Calculated properties

At the G0W0@ωB97X-D3(BJ)//ωB97X-D3(BJ) level, gaseous Al(acac)3 (name: tris(acetylacetonato)aluminium) (remark: not checked against measurements) shows an IE of occupied level 8, numbered from the top with degenerate levels merged of 12.8 eV, an IE of occupied level 9, numbered from the top with degenerate levels merged of 13.4 eV, an IE of occupied level 10, numbered from the top with degenerate levels merged of 13.7 eV, an IE of occupied level 11, numbered from the top with degenerate levels merged of 14.2 eV, an IE of occupied level 12, numbered from the top with degenerate levels merged of 14.3 eV and an IE of occupied level 13, numbered from the top with degenerate levels merged of 14.4 eV.
At the G0W0@ωB97X-D3(BJ)//ωB97X-D3(BJ) level, gaseous AlMe3(C2H4) (name: (ethylene)trimethylaluminium) (remark: not checked against measurements) shows an IE of occupied level 8, numbered from the top with degenerate levels merged of 15.7 eV, an IE of occupied level 9, numbered from the top with degenerate levels merged of 17.1 eV, an IE of occupied level 10, numbered from the top with degenerate levels merged of 20.4 eV, an IE of occupied level 11, numbered from the top with degenerate levels merged of 21.4 eV and an IE of occupied level 12, numbered from the top with degenerate levels merged of 25.5 eV.
At the G0W0@ωB97X-D3(BJ)//ωB97X-D3(BJ) level, gaseous ZnI2 (name: zinc diiodide) (remark: not checked against measurements) shows an IE of occupied level 8, numbered from the top with degenerate levels merged of 21.6 eV.
At the G0W0@ωB97X-D3(BJ)//ωB97X-D3(BJ) level, gaseous GeF(OH)3 (name: fluorotrihydroxygermane) (remark: not checked against measurements) shows an IE of occupied level 8, numbered from the top with degenerate levels merged of 20.3 eV, an IE of occupied level 9, numbered from the top with degenerate levels merged of 31.7 eV, an IE of occupied level 10, numbered from the top with degenerate levels merged of 32.4 eV and an IE of occupied level 11, numbered from the top with degenerate levels merged of 36.5 eV.
At the G0W0@ωB97X-D3(BJ)//ωB97X-D3(BJ) level, gaseous SbH2(tBu) (name: (tert-butyl)dihydridoantimony) (remark: not checked against measurements) shows an IE of occupied level 8, numbered from the top with degenerate levels merged of 17.4 eV, an IE of occupied level 9, numbered from the top with degenerate levels merged of 18.8 eV, an IE of occupied level 10, numbered from the top with degenerate levels merged of 22.4 eV and an IE of occupied level 11, numbered from the top with degenerate levels merged of 25.4 eV.
At the G0W0@ωB97X-D3(BJ)//ωB97X-D3(BJ) level, gaseous AlCpCl2 (name: dichloro(cyclopentadienyl)aluminium) (remark: not checked against measurements) shows an IE of occupied level 8, numbered from the top with degenerate levels merged of 13.6 eV, an IE of occupied level 9, numbered from the top with degenerate levels merged of 14.1 eV, an IE of occupied level 10, numbered from the top with degenerate levels merged of 14.8 eV, an IE of occupied level 11, numbered from the top with degenerate levels merged of 15.7 eV, an IE of occupied level 12, numbered from the top with degenerate levels merged of 18.5 eV and an IE of occupied level 13, numbered from the top with degenerate levels merged of 18.9 eV.